Calculated properties

Formula; System; Functional; Result
transition state in the aqueous cleavage of the Si-Si bond of SiH3-SiH3 (a cluster model of silicon) by acid hydrolysis with H3O⁺; "3 further explicit waters, etchant at 1 mol/L, direct path with no adduct; at this point: Si-O forms, Si-Si breaks and 2 H transfers"; B3LYP-D4/C-PCM; "distance between the central Si and the leaving Si 2.916 Å; magnitude of the imaginary vibrational frequency 889 cm^-1; incipient Si–O bond length 1.836 Å; entering group–reaction centre–leaving group angle 170 degrees"
first transition state in the aqueous cleavage of the Si-Si bond of Si(SiH3)(OH)2-SiH3 (a cluster model of silicon) by OH⁻; "3 further explicit waters, etchant at 1 mol/L, associative path; at this point: Si-O forms"; B3LYP-D4/C-PCM; "distance between the central Si and the leaving Si 2.347 Å; magnitude of the imaginary vibrational frequency 43 cm^-1; incipient Si–O bond length 2.501 Å; entering group–reaction centre–leaving group angle 77 degrees"
gaseous Si(SiMe3)(OMe)3; -; PBE0-D3(BJ); "Si-Si distance (centre to ligand) 2.343 Å; r_min(Si–O), centre to ligand 1.639 Å; maximum centre–ligand Si–O bond distance 1.649 Å; intrinsic atomic orbital (IAO) charge of the central Si atom 1.40 e; q_Bader(Si), central atom 2.00 e"
third transition state in the aqueous cleavage of the Si-Si bond of SiH3-SiH3 (a cluster model of silicon) by water (helped by NH3); "3 further explicit waters, etchant at 1 mol/L, associative path; at this point: H transfer"; B3LYP-D4/C-PCM; "distance between the central Si and the leaving Si 4.176 Å; magnitude of the imaginary vibrational frequency 498 cm^-1"
fourth transition state in the aqueous cleavage of the Si-Si bond of SiH2(SiH3)-SiH3 (a cluster model of silicon) by water (helped by ethylenediamine); "3 further explicit waters, etchant at 1 mol/L, associative path; at this point: H transfer"; B3LYP-D4/C-PCM; "distance between the central Si and the leaving Si 5.653 Å; magnitude of the imaginary vibrational frequency 1163 cm^-1"
the first transition state in the aqueous cleavage of the Si-Si bond of SiF3-SiH3 (a cluster model of silicon) by water; "3 further explicit waters, in pure water, associative path; at this point: Si-O forms and H transfer"; B3LYP-D4/C-PCM; "distance between the central Si and the leaving Si 2.346 Å; magnitude of the imaginary vibrational frequency 180 cm^-1; incipient Si–O bond length 2.301 Å; entering group–reaction centre–leaving group angle 177 degrees"
second transition state in the aqueous cleavage of the Si-Si bond of Si(SiH3)2(OH)-SiH3 (a cluster model of silicon) by NH2O⁻; "3 further explicit waters, etchant at 1 mol/L, associative path; at this point: Si-Si breaks"; B3LYP-D4/C-PCM; "distance between the central Si and the leaving Si 3.576 Å; magnitude of the imaginary vibrational frequency 48 cm^-1"
the second intermediate in the aqueous cleavage of the Si-Si bond of Si(OH)-Si at a corner of a ten-atom cage cut from silicon and capped with H, as on a (111) face (a cluster model of silicon) by water; "3 further explicit waters, in pure water, associative path; at this point: with the bond broken and a new group on the center"; B3LYP-D4/C-PCM; distance between the central Si and the leaving Si 4.135 Å
intermediate in the aqueous oxidation of the Si-Si bond of Si(OH)-Si across the dimer of a nine-atom cage cut from Si(100) and capped with H (a cluster model of silicon) by H2O2; "3 further explicit waters, etchant at 1 mol/L, multistep oxidation; at this point: adduct"; B3LYP-D4/C-PCM; distance between the central Si and the leaving Si 2.401 Å
the first transition state in the aqueous cleavage of the Si-Si bond of Si(SiH3)(CH3)(OH)-SiH3 (a cluster model of silicon with carbon) by F⁻; "3 further explicit waters, etchant at 1 mol/L, associative path; at this point: Si-F forms"; B3LYP-D4/C-PCM; "distance between the central Si and the leaving Si 2.348 Å; magnitude of the imaginary vibrational frequency 123 cm^-1; incipient Si–F bond length 2.117 Å; entering group–reaction centre–leaving group angle 78 degrees"
first transition state in the aqueous oxidation of the Si-Si bond of Si(OSiH3)3-SiH3 (a cluster model of silicon under its native oxide) by peracetic acid; "3 further explicit waters, etchant at 1 mol/L, multistep oxidation; at this point: Si-O forms and H transfer"; B3LYP-D4/C-PCM; "distance between the central Si and the leaving Si 2.335 Å; magnitude of the imaginary vibrational frequency 218 cm^-1; incipient Si–O bond length 2.157 Å; entering group–reaction centre–leaving group angle 86 degrees"
intermediate in the aqueous oxidation of the Si-Si bond of Si(OSiH3)2(SiH3)-SiH3 (a cluster model of silicon under its native oxide) by H2O2; "3 further explicit waters, etchant at 1 mol/L, multistep oxidation; at this point: adduct"; B3LYP-D4/C-PCM; distance between the central Si and the leaving Si 2.361 Å
third transition state in the aqueous cleavage of the Si-Si bond of Si(OH)3-SiH3 (a cluster model of silicon) by NH3; "3 further explicit waters, etchant at 1 mol/L, associative path; at this point: H transfer"; B3LYP-D4/C-PCM; "distance between the central Si and the leaving Si 4.188 Å; magnitude of the imaginary vibrational frequency 927 cm^-1"
second intermediate in the aqueous cleavage of the Si-Si bond of Si(OSiH3)2(SiH3)-SiH3 (a cluster model of silicon under its native oxide) by HF2⁻; "3 further explicit waters, etchant at 1 mol/L, associative path; at this point: with the bond broken and a new group on the center"; B3LYP-D4/C-PCM; "distance between the central Si and the leaving Si 4.015 Å; length of the new Si-F bond 1.627 Å; angle between the newly formed bond and the leaving-group bond 171 degrees"
fourth transition state in the aqueous cleavage of the Si-Si bond of Si(OH)3-SiH3 (a cluster model of silicon) by HF2⁻ with NH4⁺; "3 further explicit waters, etchant at 1 mol/L, its parts already together, associative path; at this point: 2 H transfers"; B3LYP-D4/C-PCM; "distance between the central Si and the leaving Si 4.868 Å; magnitude of the imaginary vibrational frequency 390 cm^-1"
transition state of the gas-phase oxidative addition Mo(CH2CHCH2)Cp(CO) + Si2H6 → Mo(CH2CHCH2)(SiH3)2Cp(CO); singlet path, step 2 of 2; ωB97X-D3(BJ); "breaking Si–Si bond length 2.93 Å; MBO(Si–Si), bond broken by the reaction 0.15; internuclear distance R(Mo–Si) for the shorter bond formed on going from reactants to products 2.54 Å; Mayer bond order of the shorter Mo-Si bond formed in the reaction 0.80; molybdenum–silicon distance of the longer bond formed during the reaction 2.55 Å; Mo–Si bond order (Mayer) for the longer of the bonds formed in the reaction 0.78"
second transition state in the aqueous cleavage of the Si-Si bond of SiH(SiH3)(OH)-SiH3 (a cluster model of silicon) by acid hydrolysis with H3O⁺; "3 further explicit waters, etchant at 1 mol/L, associative path; at this point: Si-Si breaks and 2 H transfers"; B3LYP-D4/C-PCM; "distance between the central Si and the leaving Si 3.091 Å; magnitude of the imaginary vibrational frequency 130 cm^-1"
intermediate in the aqueous cleavage of the Si-Si bond of Si(SiH3)(OH)2-SiH3 (a cluster model of silicon) by H2F3⁻; "3 further explicit waters, etchant at 1 mol/L, associative path; at this point: adduct"; B3LYP-D4/C-PCM; "distance between the central Si and the leaving Si 2.356 Å; length of the new Si-F bond 1.819 Å; angle between the newly formed bond and the leaving-group bond 85 degrees"
third transition state in the aqueous cleavage of the Si-Si bond of SiH2(SiH3)-SiH3 (a cluster model of silicon) by F⁻ with NH4⁺; "3 further explicit waters, etchant at 1 mol/L, its parts already together, associative path; at this point: Si-O forms and 2 H transfers"; B3LYP-D4/C-PCM; "distance between the central Si and the leaving Si 4.067 Å; magnitude of the imaginary vibrational frequency 1212 cm^-1; incipient Si–O bond length 2.525 Å; entering group–reaction centre–leaving group angle 82 degrees"
the gas-phase oxidative addition Ir(EtCp) + Si2H6 → Ir(EtCp)(SiH3)2; -; ωB97X-D3(BJ); "Si–Si distance of the broken bond in the product 3.17 Å; residual Mayer bond order of the cleaved Si-Si bond in the product 0.10; length of the newly formed Ir–Si bond in the product 2.35 Å; Mayer bond index for the Ir-Si bond formed in the product 0.99; Hirshfeld charge of the iridium atom in the product 0.07 e"
first transition state in the aqueous cleavage of the Si-Si bond of Si(OH)3-SiH3 (a cluster model of silicon) by water (helped by HF); "3 further explicit waters, etchant at 1 mol/L, associative path; at this point: Si-O forms"; B3LYP-D4/C-PCM; "distance between the central Si and the leaving Si 2.333 Å; magnitude of the imaginary vibrational frequency 111 cm^-1; incipient Si–O bond length 2.377 Å; entering group–reaction centre–leaving group angle 76 degrees"
third transition state in the aqueous cleavage of the Si-Si bond of Si(OH)3-SiH3 (a cluster model of silicon) by water; "2 further explicit waters, in pure water, associative path; at this point: Si-Si breaks"; B3LYP-D4/C-PCM; "distance between the central Si and the leaving Si 3.443 Å; magnitude of the imaginary vibrational frequency 93 cm^-1"
first intermediate in the aqueous cleavage of the Si-Si bond of Si(OSiH3)2(SiH3)-SiH3 (a cluster model of silicon under its native oxide) by HF2⁻; "3 further explicit waters, etchant at 1 mol/L, associative path; at this point: adduct"; B3LYP-D4/C-PCM; "distance between the central Si and the leaving Si 2.360 Å; length of the new Si-F bond 1.857 Å; angle between the newly formed bond and the leaving-group bond 88 degrees"
the intermediate in the aqueous oxidation of the Si-Si bond of Si(OH)-Si across the dimer of a nine-atom cage cut from Si(100) and capped with H (a cluster model of silicon) by HO2⁻; "3 further explicit waters, etchant at 1 mol/L, multistep oxidation; at this point: adduct"; B3LYP-D4/C-PCM; distance between the central Si and the leaving Si 2.391 Å
first transition state in the aqueous cleavage of the Si-Si bond of Si(SiH3)2(OH)-SiH3 (a cluster model of silicon) by H2F3⁻; "3 further explicit waters, etchant at 1 mol/L, associative path; at this point: Si-F forms and 2 H transfers"; B3LYP-D4/C-PCM; "distance between the central Si and the leaving Si 2.343 Å; magnitude of the imaginary vibrational frequency 126 cm^-1; incipient Si–F bond length 2.212 Å; entering group–reaction centre–leaving group angle 77 degrees"
third intermediate in the aqueous cleavage of the Si-Si bond of SiH2(OH)-Si(OH)3 (a cluster model of silicon) by HF2⁻; "3 further explicit waters, etchant at 1 mol/L, associative path; at this point: with the bond broken and a new group on the center"; B3LYP-D4/C-PCM; distance between the central Si and the leaving Si 5.183 Å
second transition state in the aqueous cleavage of the Si-Si bond of Si(SiH3)(OH)F-SiH3 (a cluster model of silicon) by HF; "3 further explicit waters, etchant at 1 mol/L, associative path; at this point: Si-Si breaks"; B3LYP-D4/C-PCM; "distance between the central Si and the leaving Si 3.235 Å; magnitude of the imaginary vibrational frequency 42 cm^-1"
first transition state in the aqueous oxidation of the Si-Si bond of Si(SiH3)(OH)F-SiH3 (a cluster model of silicon) by peracetic acid; "3 further explicit waters, etchant at 1 mol/L, multistep oxidation; at this point: Si-O forms and H transfer"; B3LYP-D4/C-PCM; "distance between the central Si and the leaving Si 2.357 Å; magnitude of the imaginary vibrational frequency 134 cm^-1; incipient Si–O bond length 2.210 Å; entering group–reaction centre–leaving group angle 85 degrees"
second transition state in the aqueous cleavage of the Si-Si bond of Si(SiH3)(OH)2-SiH3 (a cluster model of silicon) by water; "3 further explicit waters, in pure water, direct path with no adduct; at this point: H transfer"; B3LYP-D4/C-PCM; "distance between the central Si and the leaving Si 4.047 Å; magnitude of the imaginary vibrational frequency 854 cm^-1"
second transition state in the aqueous cleavage of the Si-Si bond of SiH2(OH)-SiH(SiH3)2 (a cluster model of silicon) by HF; "3 further explicit waters, etchant at 1 mol/L, associative path; at this point: Si-Si breaks"; B3LYP-D4/C-PCM; "distance between the central Si and the leaving Si 3.420 Å; magnitude of the imaginary vibrational frequency 54 cm^-1"
second transition state in the aqueous oxidation of the Si-Si bond of SiH-Si under the dimer of a nine-atom cage cut from Si(100) and capped with H (a cluster model of silicon) by HO2⁻; "3 further explicit waters, etchant at 1 mol/L, multistep oxidation; at this point: Si-O forms, Si-Si breaks and O-O breaks"; B3LYP-D4/C-PCM; "distance between the central Si and the leaving Si 2.481 Å; magnitude of the imaginary vibrational frequency 484 cm^-1; incipient Si–O bond length 2.514 Å; entering group–reaction centre–leaving group angle 42 degrees"
the third transition state in the aqueous cleavage of the Si-Si bond of Si(OH)3-SiH2OH (a cluster model of silicon) by water; "3 further explicit waters, in pure water, associative path; at this point: Si-Si breaks and H transfer"; B3LYP-D4/C-PCM; "distance between the central Si and the leaving Si 3.027 Å; magnitude of the imaginary vibrational frequency 168 cm^-1"